Relaxed structures from a DFT study of CH2OH adsorbed on Mo(321) precovered with 3.6 N(CH3)2 per nm²

They can include metastable forms and reference structures, such as a clean host or a free molecule. Learned potentials proposed many of the starting structures, and made any amorphous part.

A slab (C9H27Mo66N4O), relaxed in rev-vdW-DF2 with the first 30 atoms held:
107
Lattice="9.9571 0 0 -1.9914 11.1768 0 0 0 25" pbc="T T F"
Mo 0 0 6
Mo 7.966 1.863 6
Mo 5.974 3.726 6
Mo 3.983 5.588 6
Mo 1.991 7.451 6
Mo 0 9.314 6
Mo 2.987 0.532 6.841
Mo 0.996 2.395 6.841
Mo 8.961 4.258 6.841
Mo 6.97 6.121 6.841
Mo 4.978 7.983 6.841
Mo 2.987 9.846 6.841
Mo 5.974 1.065 7.683
Mo 3.983 2.927 7.683
Mo 1.991 4.79 7.683
Mo 0 6.653 7.683
Mo 7.966 8.516 7.683
Mo 5.974 10.379 7.683
Mo 8.961 1.597 8.525
Mo 6.97 3.46 8.525
Mo 4.978 5.322 8.525
Mo 2.987 7.185 8.525
Mo 0.996 9.048 8.525
Mo -0.996 10.911 8.525
Mo 3.983 0.266 9.366
Mo 1.991 2.129 9.366
Mo 0 3.992 9.366
Mo 7.966 5.854 9.366
Mo 5.974 7.717 9.366
Mo 3.983 9.58 9.366
Mo 6.986 0.799 10.216
Mo 5.002 2.675 10.209
Mo 3.003 4.541 10.22
Mo 1.005 6.387 10.226
Mo -0.979 8.25 10.214
Mo 6.991 10.118 10.217
Mo 0.033 1.311 11.049
Mo 8.006 3.177 11.07
Mo 6.003 5.055 11.078
Mo 4.012 6.888 11.062
Mo 2.025 8.758 11.058
Mo 0.039 10.609 11.06
Mo 3 1.874 11.805
Mo 4.988 0.031 11.88
Mo 1.007 3.732 11.908
Mo -0.993 5.608 11.893
Mo 6.953 7.475 11.869
Mo 4.991 9.302 11.892
Mo 7.971 0.496 12.769
Mo 5.973 2.37 12.763
Mo 3.996 4.208 12.767
Mo 1.963 6.069 12.805
Mo -0.019 7.921 12.78
Mo 7.961 9.81 12.755
Mo 0.998 1.077 13.431
Mo 2.97 8.599 13.422
Mo 8.949 2.974 13.452
Mo 7.019 4.855 13.472
Mo 0.994 10.444 13.453
Mo 4.97 6.673 13.57
Mo 3.986 1.568 14.298
Mo 1.971 3.32 14.257
Mo 8.066 7.128 14.333
Mo 5.839 9.006 14.341
Mo 4.022 10.947 14.386
Mo 0.057 5.303 14.467
H 7.548 10.436 15.525
N 4.868 7.452 15.629
H 2.98 8.505 15.623
H 0.586 8.258 15.747
N 5.04 0.872 16.032
N 1.057 4.026 16.035
H 7.76 0.42 16.132
H 6.347 2.544 16.052
N -0.699 6.598 16.065
O 6.945 9.87 16.094
C 5.625 10.504 16.119
H 9.336 2.726 16.194
H 6.539 6.301 16.169
H 2.849 5.099 16.324
C 3.62 7.859 16.271
H 1.729 10.449 16.483
C 5.635 6.722 16.635
H 3.017 6.992 16.576
C 0.069 7.75 16.575
C 5.748 1.944 16.754
C 0.253 3.044 16.786
C 2.091 4.574 16.921
H 8.124 5.015 16.92
C 4.274 0.07 17
H 0.853 2.141 17.012
H 5.147 10.166 17.049
H 5.062 5.868 17.05
H -0.603 8.477 17.072
C 8.7 5.898 17.23
H 3.813 8.475 17.174
H 5.03 2.615 17.264
H 0.818 7.419 17.322
H 3.543 0.699 17.543
H 6.415 1.519 17.531
H 2.598 3.759 17.474
H 5.928 7.383 17.477
H -0.105 3.463 17.744
H 1.673 5.276 17.671
H 8.046 6.564 17.821
H 2.955 10.789 17.753
H -0.443 5.571 17.9

A slab (C9H27Mo66N4O), relaxed in rev-vdW-DF2 with the first 30 atoms held:
107
Lattice="9.9571 0 0 -1.9914 11.1768 0 0 0 25" pbc="T T F"
Mo 0 0 6
Mo 7.966 1.863 6
Mo 5.974 3.726 6
Mo 3.983 5.588 6
Mo 1.991 7.451 6
Mo 0 9.314 6
Mo 2.987 0.532 6.841
Mo 0.996 2.395 6.841
Mo 8.961 4.258 6.841
Mo 6.97 6.121 6.841
Mo 4.978 7.983 6.841
Mo 2.987 9.846 6.841
Mo 5.974 1.065 7.683
Mo 3.983 2.927 7.683
Mo 1.991 4.79 7.683
Mo 0 6.653 7.683
Mo 7.966 8.516 7.683
Mo 5.974 10.379 7.683
Mo 8.961 1.597 8.525
Mo 6.97 3.46 8.525
Mo 4.978 5.322 8.525
Mo 2.987 7.185 8.525
Mo 0.996 9.048 8.525
Mo -0.996 10.911 8.525
Mo 3.983 0.266 9.366
Mo 1.991 2.129 9.366
Mo 0 3.992 9.366
Mo 7.966 5.854 9.366
Mo 5.974 7.717 9.366
Mo 3.983 9.58 9.366
Mo 6.984 0.795 10.226
Mo 4.99 2.667 10.225
Mo 3.009 4.535 10.208
Mo 1.008 6.403 10.213
Mo -0.975 8.254 10.213
Mo 6.992 10.117 10.218
Mo 0.032 1.31 11.052
Mo 7.994 3.166 11.057
Mo 6.005 5.046 11.077
Mo 4.011 6.885 11.057
Mo 2.03 8.773 11.066
Mo 0.048 10.622 11.07
Mo 0.99 3.737 11.815
Mo 4.988 0.041 11.913
Mo 2.985 1.892 11.867
Mo -0.98 5.598 11.891
Mo 6.96 7.467 11.878
Mo 4.996 9.293 11.889
Mo 1.98 6.075 12.749
Mo 7.972 0.482 12.777
Mo 5.95 2.359 12.796
Mo 3.986 4.205 12.783
Mo -0.013 7.957 12.763
Mo 7.975 9.82 12.753
Mo 0.997 1.095 13.437
Mo 8.959 2.976 13.438
Mo 2.983 8.602 13.433
Mo 6.982 4.821 13.46
Mo 1.004 10.481 13.485
Mo 4.992 6.644 13.57
Mo 1.964 3.449 14.27
Mo 0.038 5.272 14.279
Mo 8.042 7.124 14.31
Mo 5.856 8.966 14.343
Mo 4.049 10.922 14.387
Mo 3.941 1.571 14.47
H 7.661 10.291 15.498
N 4.934 7.386 15.64
H 2.939 8.216 15.624
H 0.476 8.082 15.923
H 6.609 2.449 15.959
N -0.704 6.322 16.001
H 7.902 0.288 16.145
N 5.239 0.834 16.057
N 2.729 2.602 16.06
O 7.062 9.73 16.076
C 5.751 10.378 16.131
H 6.76 6.507 16.224
H 1.438 0.94 16.328
H 4.012 4.271 16.301
C 3.643 7.648 16.275
H 3.136 6.704 16.549
H 8.165 4.586 16.569
H 1.888 10.484 16.637
C 6.065 1.862 16.715
C 5.787 6.784 16.661
C 0.039 7.403 16.671
C 1.761 1.843 16.871
C 3.24 3.725 16.863
C 8.769 5.383 17.028
C 4.59 0.013 17.092
H 0.866 2.453 17.096
H 2.424 4.433 17.119
H 5.348 5.856 17.078
H 5.285 10.032 17.064
H 3.757 8.264 17.191
H 5.443 2.543 17.316
H 0.855 6.987 17.294
H -0.631 7.985 17.334
H 6.794 1.397 17.406
H 5.967 7.486 17.501
H -0.333 4.916 17.554
H 3.347 10.615 17.67
H 4.047 0.65 17.811
H 2.207 1.534 17.836
H 3.667 3.371 17.821
H 8.157 5.902 17.791

A slab (C9H27Mo66N4O), relaxed in rev-vdW-DF2 with the first 30 atoms held:
107
Lattice="9.9571 0 0 -1.9914 11.1768 0 0 0 25" pbc="T T F"
Mo 0 0 6
Mo 7.966 1.863 6
Mo 5.974 3.726 6
Mo 3.983 5.588 6
Mo 1.991 7.451 6
Mo 0 9.314 6
Mo 2.987 0.532 6.841
Mo 0.996 2.395 6.841
Mo 8.961 4.258 6.841
Mo 6.97 6.121 6.841
Mo 4.978 7.983 6.841
Mo 2.987 9.846 6.841
Mo 5.974 1.065 7.683
Mo 3.983 2.927 7.683
Mo 1.991 4.79 7.683
Mo 0 6.653 7.683
Mo 7.966 8.516 7.683
Mo 5.974 10.379 7.683
Mo 8.961 1.597 8.525
Mo 6.97 3.46 8.525
Mo 4.978 5.322 8.525
Mo 2.987 7.185 8.525
Mo 0.996 9.048 8.525
Mo -0.996 10.911 8.525
Mo 3.983 0.266 9.366
Mo 1.991 2.129 9.366
Mo 0 3.992 9.366
Mo 7.966 5.854 9.366
Mo 5.974 7.717 9.366
Mo 3.983 9.58 9.366
Mo 6.983 0.81 10.203
Mo 4.988 2.675 10.219
Mo 2.994 4.546 10.24
Mo 1.03 6.388 10.213
Mo -0.977 8.245 10.225
Mo 6.984 10.103 10.216
Mo 0.031 10.622 11.044
Mo 0.028 1.314 11.065
Mo 7.99 3.172 11.06
Mo 6.01 5.046 11.052
Mo 4.019 6.915 11.094
Mo 2.041 8.747 11.066
Mo 2.986 11.175 11.819
Mo 2.995 1.863 11.892
Mo 1.013 3.737 11.852
Mo -0.944 5.56 11.884
Mo 6.977 7.469 11.914
Mo 4.987 9.352 11.889
Mo 5.934 2.335 12.743
Mo -0.02 7.933 12.719
Mo 7.955 0.487 12.764
Mo 3.983 4.223 12.772
Mo 7.946 9.829 12.801
Mo 2.029 6.133 12.905
Mo 0.967 1.117 13.448
Mo 0.995 10.419 13.425
Mo 8.92 2.948 13.513
Mo 6.987 4.826 13.489
Mo 5.055 6.718 13.451
Mo 3.012 8.603 13.559
Mo 3.947 1.504 14.274
Mo 1.999 3.399 14.321
Mo -0.007 5.203 14.28
Mo 7.978 7.18 14.271
Mo 4 10.904 14.308
Mo 6.044 9.088 14.476
N 2.412 7.104 15.002
H 4.202 5.903 15.271
C 7.951 3.746 15.418
H 0.603 8.139 15.401
H 6.947 4.254 15.559
C 3.323 6.314 15.825
H 8.581 0.679 15.942
C 1.333 7.499 15.917
N 3.094 2.478 16.008
H 7.837 2.813 15.99
N 7.319 8.153 16.037
H -1.274 9.779 16.048
N 5.115 10.338 16.045
H 4.746 3.799 16.118
O 8.883 4.646 16.227
H 2.796 5.405 16.191
H 0.806 6.601 16.33
H 1.515 1.108 16.383
H 6.059 6.518 16.531
C 7.856 0.268 16.66
H -0.424 4.047 16.652
H 3.689 6.876 16.705
H 3.729 8.871 16.669
C 8.257 9.041 16.743
C 4.114 3.199 16.787
H 1.731 8.055 16.791
C 2.288 1.664 16.934
H 7.165 1.074 16.982
C 6.754 7.212 17.02
C 4.274 9.726 17.083
H -0.876 8.455 17.196
H 4.762 2.481 17.329
H 2.923 0.933 17.474
H 3.652 3.865 17.544
H 7.559 6.619 17.495
H 3.531 10.452 17.469
H 7.748 9.57 17.568
H 6.4 11.099 17.564
H 1.793 2.305 17.692
H 6.214 7.75 17.822
H 4.886 9.389 17.942

A slab (C9H27Mo66N4O), relaxed in rev-vdW-DF2 with the first 30 atoms held:
107
Lattice="9.9571 0 0 -1.9914 11.1768 0 0 0 25" pbc="T T F"
Mo 0 0 6
Mo 7.966 1.863 6
Mo 5.974 3.726 6
Mo 3.983 5.588 6
Mo 1.991 7.451 6
Mo 0 9.314 6
Mo 2.987 0.532 6.841
Mo 0.996 2.395 6.841
Mo 8.961 4.258 6.841
Mo 6.97 6.121 6.841
Mo 4.978 7.983 6.841
Mo 2.987 9.846 6.841
Mo 5.974 1.065 7.683
Mo 3.983 2.927 7.683
Mo 1.991 4.79 7.683
Mo 0 6.653 7.683
Mo 7.966 8.516 7.683
Mo 5.974 10.379 7.683
Mo 8.961 1.597 8.525
Mo 6.97 3.46 8.525
Mo 4.978 5.322 8.525
Mo 2.987 7.185 8.525
Mo 0.996 9.048 8.525
Mo -0.996 10.911 8.525
Mo 3.983 0.266 9.366
Mo 1.991 2.129 9.366
Mo 0 3.992 9.366
Mo 7.966 5.854 9.366
Mo 5.974 7.717 9.366
Mo 3.983 9.58 9.366
Mo 6.984 0.809 10.208
Mo 4.989 2.68 10.223
Mo 2.991 4.547 10.239
Mo 1.035 6.391 10.209
Mo -0.977 8.25 10.225
Mo 6.982 10.107 10.217
Mo 0.028 10.627 11.042
Mo 0.037 1.314 11.062
Mo 7.994 3.172 11.069
Mo 6.013 5.038 11.057
Mo 4.026 6.895 11.085
Mo 2.036 8.749 11.057
Mo 4.976 0.011 11.811
Mo 2.993 1.871 11.892
Mo 1.001 3.758 11.893
Mo -0.948 5.567 11.873
Mo 6.967 7.463 11.912
Mo 4.978 9.34 11.889
Mo 5.942 2.334 12.749
Mo -0.012 7.939 12.701
Mo 7.952 0.499 12.773
Mo 3.996 4.227 12.789
Mo 7.933 9.822 12.797
Mo 2.013 6.136 12.92
Mo 0.971 1.092 13.449
Mo 0.989 10.428 13.413
Mo 8.929 2.936 13.49
Mo 6.984 4.81 13.516
Mo 5.038 6.716 13.455
Mo 3.037 8.612 13.461
Mo 3.951 1.488 14.278
Mo 2.018 3.372 14.317
Mo -0.033 5.308 14.349
Mo 7.967 7.157 14.259
Mo 3.989 10.895 14.315
Mo 6.002 9.064 14.475
N 1.632 6.381 15.193
C 8.04 3.81 15.424
H 0.397 8.104 15.409
H 3.106 4.884 15.518
H 7.02 4.228 15.651
H 8.527 0.689 15.897
H 8.029 2.802 15.873
C 1.208 7.578 15.935
N 3.051 2.34 16.029
N 7.186 8.046 16.035
C 2.606 5.718 16.052
H 2.046 8.299 16.053
N 5.099 10.318 16.057
H -1.412 9.669 16.181
H 1.456 0.962 16.285
H 4.727 3.624 16.261
O 8.97 4.654 16.291
H 3.442 6.404 16.306
H 5.835 6.45 16.401
C 7.818 0.285 16.635
H -0.354 4.024 16.701
H 3.915 8.717 16.777
C 8.065 8.919 16.828
H 7.114 1.087 16.939
C 2.208 1.495 16.887
C 4.052 3.009 16.876
C 6.557 7.075 16.948
H 2.15 5.364 17
H 0.861 7.296 16.951
C 4.323 9.673 17.126
H -1.107 8.326 17.334
H 2.815 0.742 17.428
H 4.662 2.257 17.415
H 7.322 6.412 17.397
H 3.48 10.313 17.456
H 6.383 11.157 17.541
H 1.681 2.11 17.648
H 3.575 3.655 17.641
H 7.491 9.438 17.617
H 6.029 7.589 17.772
H 4.961 9.483 18.01

A slab (C9H27Mo66N4O), relaxed in rev-vdW-DF2 with the first 30 atoms held:
107
Lattice="9.9571 0 0 -1.9914 11.1768 0 0 0 25" pbc="T T F"
Mo 0 0 6
Mo 7.966 1.863 6
Mo 5.974 3.726 6
Mo 3.983 5.588 6
Mo 1.991 7.451 6
Mo 0 9.314 6
Mo 2.987 0.532 6.841
Mo 0.996 2.395 6.841
Mo 8.961 4.258 6.841
Mo 6.97 6.121 6.841
Mo 4.978 7.983 6.841
Mo 2.987 9.846 6.841
Mo 5.974 1.065 7.683
Mo 3.983 2.927 7.683
Mo 1.991 4.79 7.683
Mo 0 6.653 7.683
Mo 7.966 8.516 7.683
Mo 5.974 10.379 7.683
Mo 8.961 1.597 8.525
Mo 6.97 3.46 8.525
Mo 4.978 5.322 8.525
Mo 2.987 7.185 8.525
Mo 0.996 9.048 8.525
Mo -0.996 10.911 8.525
Mo 3.983 0.266 9.366
Mo 1.991 2.129 9.366
Mo 0 3.992 9.366
Mo 7.966 5.854 9.366
Mo 5.974 7.717 9.366
Mo 3.983 9.58 9.366
Mo 6.988 0.808 10.221
Mo 5.005 2.675 10.204
Mo 3.009 4.545 10.209
Mo 1.007 6.394 10.23
Mo -0.982 8.253 10.226
Mo 6.982 10.12 10.228
Mo 0.026 1.306 11.061
Mo 8.013 3.172 11.071
Mo 6.021 5.046 11.066
Mo 4.026 6.902 11.057
Mo 2.018 8.758 11.062
Mo 0.031 10.609 11.062
Mo 2.985 1.87 11.793
Mo 4.971 0.028 11.884
Mo 1.013 3.735 11.889
Mo -0.993 5.615 11.901
Mo 6.967 7.486 11.89
Mo 4.964 9.344 11.869
Mo 3.992 4.213 12.741
Mo 7.934 0.464 12.81
Mo 5.978 2.367 12.751
Mo 1.984 6.088 12.777
Mo -0.04 7.913 12.828
Mo 7.945 9.788 12.779
Mo 1 1.094 13.429
Mo 2.972 8.566 13.419
Mo 0.987 10.435 13.442
Mo 8.975 2.986 13.468
Mo 7.001 4.859 13.453
Mo 4.995 6.728 13.454
Mo 2.051 3.38 14.243
Mo 3.987 1.617 14.282
Mo 0.054 5.232 14.445
Mo 5.874 9.021 14.405
Mo 3.919 10.932 14.399
Mo 7.986 7.163 14.457
H 6.683 2.472 15.837
H 2.846 6.087 15.801
N 5.087 1.091 16.009
N 1.532 4.423 15.995
N 7.162 8.396 16.036
N -0.971 6.112 16.086
H -0.947 9.487 16.134
H 3.389 9.784 16.137
H 7.584 10.511 16.065
C 4.51 9.628 16.165
H 7.159 5.041 16.407
H 0.598 7.487 16.425
H 4.524 8.537 16.368
C 2.617 5.282 16.516
C 7.969 9.563 16.487
C 5.975 2.11 16.596
H 0.389 2.772 16.702
H 8.618 4.086 16.704
H 3.54 4.688 16.668
H 1.494 11.024 16.659
C 8.183 5.093 16.81
H 5.948 6.859 16.843
H 5.392 2.974 16.972
C -0.129 6.894 17.002
H 5.665 10.993 16.967
C 4.231 0.539 17.079
C 1.126 3.501 17.07
C 6.569 7.697 17.191
O 5.052 10.316 17.303
H 2.004 2.94 17.445
H 6.534 1.686 17.453
H 2.344 5.727 17.49
H 3.689 1.352 17.599
H -0.721 7.587 17.621
H 7.954 9.642 17.587
H 0.419 6.232 17.688
H 4.848 0.005 17.825
H 5.955 8.386 17.79
H 0.693 4.046 17.931
H 8.122 5.324 17.888
H 7.347 7.297 17.855
